formula & symmetry & system & method & remark & result \\
\hline
reaction H2* → 2 H* on Al/Sc-terminated Al3Sc(111) precovered with 13.8 Al per nm² & - & supercell area of 1.16 nm² & harmonic transition-state theory on r2SCAN+rVV10//rev-vdW-DF2 & the same calculation in rev-vdW-DF2 missed its lab check on clean surfaces' barriers; only an estimate, as no saddle converged & log10 of the forward rate constant in s⁻¹ (200 °C) 3.3; log10 of the forward rate constant in s⁻¹ (300 °C) 4.4; log10 of the forward rate constant in s⁻¹ (400 °C) 5.1; log10 of the backward rate constant in s⁻¹ (300 °C, per site at unit coverages) 7.8; log10 of the reaction probability per collision from the gas (300 °C) -6.7 \\
dissociation of aqueous [TiO(C3H2O4)(H2O)3] into H⁺ and [Ti(C3H2O4)(OH)3(H2O)]⁻ & - & ligand, in any protonation state: malonate & ωB97M-V/SMD//B3LYP-D4 with 12 explicit outer waters & this method missed its lab check; the method's mean absolute error on like measurements is 1.6 log units & pKa at 25 °C 3.0; standard Gibbs energy of reaction at 25 °C 17.2 kJ/mol \\
reaction Rh(cod)Cp(g) + 13 HCOOH(g) → Rh(s) + 26 CO(g) + 43/2 H2(g) & - & cod: 1,5-cyclooctadiene & RPBE//rev-vdW-DF2 & this method missed its lab check, putting depositions too far uphill & electronic reaction energy 27.07 eV; reaction free energy with each gas at 1 bar (200 °C) -0.94 eV; reaction free energy with each gas at 1 bar (300 °C) -5.61 eV; reaction free energy with each gas at 1 bar (400 °C) -10.32 eV \\
amorphous In-Zn mixed oxide with a molar In-to-Zn ratio of 1:3 & - & O atom (bonded to 2 In and 2 Zn; 3.39 Å from the defect) at an O vacancy holding one H (charge -1; as H on metal; the missing O was bonded to 1 In and 3 Zn; nearest metals Zn at 1.5 Å, Zn at 1.8 Å, In at 2.0 Å, Zn at 2.5 Å and Zn at 3.1 Å) & r2SCAN & not checked against measurements; a learned potential made the glass; it may ionize in a larger cell; metals trap two of the electrons, and in HSE06 such forms are almost never as stable as charge +1; without the cell's charged background, about 0.2 eV higher per unit of positive charge; with the core hole its sign may differ & initial-state O 1s binding-energy shift (relative to its element's mean in the defect-free film) 0.12 eV; initial-state O 1s binding-energy shift (relative to the same atom without the defect) -0.05 eV \\
a-Al2O3 slab with 7.2 surface OH per nm² & - & reaction O-H* + Mo(NMe2)4 → O-Mo(NMe2)3* + HNMe2 (Mo(NMe2)4 = tetrakis(dimethylamido)molybdenum) at a full inhibitor layer of acetylacetone (enol) (bound by Hacac + OH* → C5H7O2* + H2O; 3.6 per nm²), less one molecule per cell,, 10 Pa gas pressure, 1.11 nm² cell & transition-state theory on r2SCAN+rVV10 & not checked against measurements; one patch of a glass that a learned potential made; the slab has a lower form; with estimated vibrations & log10 of the net rate per site in s⁻¹, ignoring competing reactions (150 °C) -18.3; log10 of the net rate per site in s⁻¹, ignoring competing reactions (250 °C) -15.9; log10 of the net rate per site in s⁻¹, ignoring competing reactions (350 °C) -14.2 \\
[Mn(HPO4)(H2O)5]⁰(aq) & - & octahedral, sextet, ligand bound by 1 phosphoryl O, protonated at phosphoryl O; ligand, in any protonation state: phosphate & ωB97M-V/SMD//B3LYP-D4 with no outer waters & - & intrinsic atomic orbital charge on Mn 1.45 e; intrinsic atomic orbital charge on the HPO4 ligand -1.68 e; mean intrinsic atomic orbital charge per water ligand 0.05 e; intrinsic atomic orbital charge on the most positive H 0.432 e; spin population on Mn 4.80 \\
tungsten substituting for indium together with added hydrogen near the amorphous Al2O3/amorphous In3GaZn2O8 interface & - & in the amorphous In3GaZn2O8, 2.5 Å away from interface 1 & TASK & one site in one model; shallow levels aren't counted; includes a wider rearrangement of the stack; its depth differs with its charge & stable charge across the gap of amorphous In3GaZn2O8 4 e \\
amorphous In-Ga-Zn oxide (In:Ga:Zn = 4:2:3) & - & In atom (bonded to 4 O; to 5 O without the defect; 2.43 Å from the defect) at an O vacancy (charge +2; the missing O was bonded to 2 In, 1 Ga and 1 Zn; nearest metals Ga at 2.1 Å, In at 2.4 Å, In at 2.5 Å, Zn at 2.7 Å and In at 3.0 Å) & LAK on r2SCAN geometries & such values missed their lab check, which had only other elements; a learned potential made the glass & quadrupole coupling C_Q of ¹¹⁵In -170 MHz \\
TiC & Fm-3m & Si migration by the vacancy mechanism, on Ti's site, paired with a vacancy of Ti & r2SCAN & not checked against measurements; an upper bound; a lower path may be missing; activation energies built on it missed their lab check & migration barrier (in all three dimensions) 4.82 eV; top of the highest hop in which the guest moves (above the lowest guest-vacancy pair) 3.67 eV \\
Al3Nb & I4/mmm & interstitial N, D022 structure & r2SCAN & - & relaxation volume (256-site supercell) 6.2 Å³; distance from the defect atom to the nearest Al atom 1.96 Å; Bader charge of the N defect atom -2.76 e \\
silanol-terminated SiO2(101) in the α-cristobalite structure, α_OH = 4.9 OH/nm² (single silanols only) & - & reaction O-Mo(NtBu)2(NMe2)* + NH3 → O-Mo(NtBu)2(NH2)* + HNMe2 (co-reactant's ligand exchange; following O-H* + Mo(NtBu)2(NMe2)2 → O-Mo(NtBu)2(NMe2)* + HNMe2; the grafted Mo is bonded to one O of the surface), 1.63 nm² supercell & transition-state theory on r2SCAN+rVV10 & this method missed its lab check on barriers; a higher saddle may lie on the way; a lower path may exist & log10 of the rate constant of crossing the barrier in s⁻¹ (from the adsorbed state, 300 °C) 3.4; log10 of the rate constant of crossing the barrier in s⁻¹ (from the adsorbed state, 400 °C) 4.6 \\
bare C54-TiSi2(001) & - & surface Ti atom (bonded to 7 Si, and to O of the adsorbate; 0.1 Å below the adsorbate-free surface's top heavy atom) beside reacted NO (split into N (on Si and Ti) and O (on Si and Ti)), coverage 0.64 per nm² & r2SCAN ΔSCF on r2SCAN+rVV10 geometries & its lab check passed, but had no case like this; the thin slab distorts; the surface is metastable, as it has a lower form; other products may be lower & core-level Ti 2p3/2 binding-energy shift (relative to the substrate's own line) 0.39 eV; initial-state part of the Ti 2p3/2 shift (relative to the substrate's own line) 0.75 eV; final-state (screening) part of the Ti 2p3/2 shift (relative to the substrate's own line) -0.36 eV \\
outward diffusion of N at the W(110) surface & - & 1.8 N atoms/nm², from its most stable site 2.15 to 4.3 Å deep to that up to 2.15 Å deep & rev-vdW-DF2 & - & overall barrier (without zero-point energy) 1.06 eV; zero-point correction to the barrier -0.02 eV; rate prefactor (300 °C) 6.2e+12 s⁻¹ \\
interstitial H in amorphous In-Ga-Zn oxide (In:Ga:Zn = 10:1:1) & - & mean over samples & DD-PBE0 & a learned potential made the glass; the activation energy is too high, to judge by measurements & long-range migration barrier from the deepest site (charge +1) 1.55 eV \\
4H-SiC & - & pair made of hydrogen at an interstitial site and oxygen at an interstitial site, 4H polytype, charge +1, on the C site with 4 Si at 1.88 to 1.90 Å, atom: C with 1 H at 1.09 Å, 1 O at 1.42 Å and 2 Si at 1.83 to 1.84 Å, 1.1 Å from the defect & HSE06 ΔSCF on r2SCAN geometries & such values missed their lab check; it made C-H's shift too negative & core-level C 1s binding-energy shift (relative to the same site in the perfect crystal) 2.39 eV; core-level C 1s binding-energy shift (relative to the mean over C's sites in the perfect crystal) 2.36 eV \\
an isolated pair of neutral Ge and Ir atoms & - & lowest electronic state found, classical scattering by the repulsive part of the potential, by centre-of-mass energy & scalar-relativistic Hartree-Fock & not checked against measurements & momentum-transfer cross section (at 100 eV) 4.68 Å²; momentum-transfer cross section (at 300 eV) 3.03 Å²; momentum-transfer cross section (at 1000 eV) 1.71 Å²; momentum-transfer cross section (at 3000 eV) 0.960 Å² \\
amorphous In-Zn oxide (In:Zn = 2:1) & - & O atom (bonded to 3 In; 2.88 Å from the defect) at interstitial H (charge +1; as a hydroxyl; nearest metals In at 2.4 Å, In at 2.7 Å, In at 2.8 Å, In at 2.9 Å and In at 3.3 Å) & HSE06 on r2SCAN geometries & such values missed their lab check; a learned potential made the glass & quadrupole coupling C_Q of ¹⁷O 4.12 MHz \\
Pt7Cu intermetallic & #225 & grain-boundary-free, perfectly rough surfaces (p = 0), orientationally averaged & RPBE + a Boltzmann size-effect model & not checked against measurements; its bulk resistivity comes from a calculation that missed its lab check & thin-film resistivity at 295 K (5 nm thick) 15.8 μΩ cm; thin-film resistivity at 295 K (10 nm thick) 13.0 μΩ cm; thin-film resistivity at 295 K (20 nm thick) 11.6 μΩ cm; thin-film resistivity at 295 K (50 nm thick) 10.7 μΩ cm \\
the reaction Ti(CH3)2* → Ti(CH2)(CH3)* + H* on Si-terminated TiSi(210) (axes b < c < a) & - & - & harmonic transition-state theory on r2SCAN+rVV10//rev-vdW-DF2 & the same calculation in rev-vdW-DF2 missed its lab check on barriers & log10 of the forward rate constant in s⁻¹ (200 °C) 2.9; log10 of the forward rate constant in s⁻¹ (300 °C) 4.7; log10 of the forward rate constant in s⁻¹ (400 °C) 6.0; log10 of the backward rate constant in s⁻¹ (300 °C, per site at unit coverages) 8.0 \\
CH3CH* on Si-terminated PtSi(011) (setting with b < a < c) & - & - & RPBE//rev-vdW-DF2 & the same calculation in rev-vdW-DF2 missed its lab check & formation energy (against CH4(g) and H2(g)) 2.16 eV \\
gas-phase reaction Ga(OH) → Ga + OH & - & - & PBE0-D3(BJ) & not checked against measurements & bond dissociation enthalpy at 298 K 442.1 kJ/mol; reaction entropy at 298 K and 1 bar 105 J/(mol K) \\
Si–O bond cleavage in SiF3-OSi(OH)3 (a cluster model of SiO2) by HF in aqueous solution & - & associative pathway, 3 additional explicit waters, etchant concentration 1 mol/L & r2SCAN-D4/SMD//B3LYP-D4 & this method missed its lab check; in ωB97M-V/SMD it lies below a neighboring minimum, so is no barrier from that side & Gibbs energy of the third transition state relative to the separated reactants (H transfer, 25 °C) -5.1 kJ/mol \\
bare ruthenium(0001) & - & full inhibitor layer of dichlorodimethylsilane (bound by SiMe2Cl2 → SiC2H5Cl2* + ½ H2), in-plane cell area 1.57 nm², areal density of 2.5 molecules/nm² & optB88-vdW//r2SCAN+rVV10 & r2SCAN+rVV10 missed its lab check on layers' densities and losses; a denser layer of further products may form; a molecule has in effect broken & mean reaction energy per molecule -0.69 eV; reaction energy of putting back the most weakly held molecule -0.58 eV \\
pre-reactive complex for gas-phase ligand exchange between ScBr3 and Si2H6 to form ScHBr2 and SiH3SiH2Br & - & S = 0 & PW6B95-D3(BJ)//ωB97X-D3(BJ) & not checked against measurements & enthalpy at 298 K relative to the separated reactants -53.8 kJ/mol \\
β-Si3N4 & - & pair made of a substitutional oxygen impurity at the nitrogen site and a silicon vacancy, q = -3, N site (3 × Si, 1.73 Å) & r2SCAN & such values missed their lab check & initial-state N 1s binding-energy shift from the perfect crystal (one atom 2.3 Å from the defect's centre) -3.78 eV; initial-state N 1s binding-energy shift from the perfect crystal (mean over 2 atoms 2.4 Å from the defect's centre) -3.98 eV; initial-state N 1s binding-energy shift from the perfect crystal (one atom 2.8 Å from the defect's centre) -1.36 eV; initial-state N 1s binding-energy shift from the perfect crystal (mean over 2 atoms 3.0 Å from the defect's centre) -1.42 eV; initial-state N 1s binding-energy shift from the perfect crystal (mean over 2 atoms 3.1 Å from the defect's centre) -1.17 eV; initial-state N 1s binding-energy shift from the perfect crystal (mean over 2 atoms 3.4 Å from the defect's centre) -1.13 eV \\
a free-standing (110) film of 6 cation layers cut from tetragonal (P42/nmc) Hf0.5Zr0.5O2 & - & indexed on a 3.6 × 3.6 × 5.2 Å cell, Hf and Zr in alternate planes, at -3% biaxial strain, bare & r2SCAN+rVV10 & not checked against measurements; it may have no barrier to the lower form; only metastable & surface energy (mean of both faces, relative to the equally strained crystal) 1.98 J/m²; energy relative to the bulk monoclinic (P21/c) phase without strain 697.2 meV per cation; energy above the lowest structure found for this film 122 meV per cation; magnitude of the difference between its faces' vacuum levels 0.00 eV \\
hydroxylated m-HfO2(-111) slab with 2.3 singly coordinated and 2.3 bridge-bonded OH groups per nm² of surface & - & Hf atom (in C7H12HfNO; bonded to O, N and 5 C, and to 2 O of the surface) of the adsorbed product of the step O-Hf(C5H5)(NMe2)2* + H2O → O-Hf(C5H5)(NMe2)(OH)* + HNMe2 (earlier: HfCp(NMe2)3 binds at O-H and loses NMe2 as HNMe2), areal coverage of 0.76 per square nanometer & HSE06 ΔSCF on r2SCAN+rVV10 geometries & its lab check passed, but had no case like this; its calibration, in a metal, may not carry over; the product may have lower forms; less sure for a transition metal in a compound & core-level Hf 4f7/2 binding energy (from the vacuum level of the adsorbate-free surface, calibrated to one measured line) 21.16 eV \\
gas-phase dissociative electron attachment e⁻ + SH(OMe) → S(OMe)⁻ + H & - & - & r2SCAN-D4//ωB97X-D3(BJ) & not checked against measurements & thermochemical threshold energy at 0 K 1.58 eV \\
free pair of neutral lithium and iridium atoms & - & head-on impact, CM-frame energies, lowest electronic state obtained & scalar-relativistic r2SCAN & not checked against measurements; lacks spin-orbit coupling, which matters here & distance of closest approach (at 1 eV) 1.543 Å; distance of closest approach (at 3 eV) 1.415 Å; distance of closest approach (at 10 eV) 1.199 Å; distance of closest approach (at 30 eV) 0.971 Å; distance of closest approach (at 100 eV) 0.736 Å \\
bare molybdenum(110) & - & reaction CF3C2H4SH → C3H4F3S* + H* (by C-H scission), surface cell area 1.12 nm² & optB88-vdW//r2SCAN+rVV10 & r2SCAN+rVV10 missed its lab check on barriers & activation barrier (from the adsorbed state) 0.71 eV; transition-state energy (relative to the separated reactants) -0.98 eV \\
aqueous half-reaction [SeO2(OH)2] + 2 H⁺ + 2 e⁻ ⇌ [SeO(OH)2] + H2O & - & - & ωB97M-V/C-PCM//B3LYP-D4 with no outer waters & the same calculation in ωB97M-V/SMD missed its lab check & standard reduction potential vs SHE 1.23 V \\
amorphous InGaZnO4 (cooled at 3 K/ps) & - & In atom (bonded to 5 O; 3.62 Å from the defect) at an O vacancy (charge +2; the missing O was bonded to 1 Ga and 2 Zn; nearest metals Ga at 2.0 Å, Zn at 2.1 Å, Zn at 2.7 Å, Ga at 3.1 Å and Ga at 3.1 Å) & r2SCAN & not checked against measurements; a learned potential made the glass; the structure isn't a minimum in HSE06; includes a lasting rearrangement of the glass; without the cell's charged background, about 0.2 eV higher per unit of positive charge; with the core hole its sign may differ & initial-state In 1s binding-energy shift (relative to its element's mean in the defect-free film) 0.17 eV; initial-state In 1s binding-energy shift (relative to the same atom without the defect) -0.11 eV \\